{"compound": "AlGa3P4", "space_group": "P-43m", "system": "palladium incorporated on the aluminum sublattice, alloy with an ordered atomic arrangement", "method": "r2SCAN meta-GGA", "remark": "this charge state isn't settled", "nearest-neighbour distance dNN of Pd (neighbour: P), charge +1 [Å]": 2.31, "displacement of Pd from the lattice site in charge state +1 [Å]": 0.22, "nearest-neighbour distance dNN of Pd (neighbour: P), charge 0 [Å]": 2.37, "displacement of Pd from the lattice site in charge state 0 [Å]": 0.01, "nearest-neighbour distance dNN of Pd (neighbour: P), charge -1 [Å]": 2.34, "displacement of Pd from the lattice site in charge state -1 [Å]": 0.14}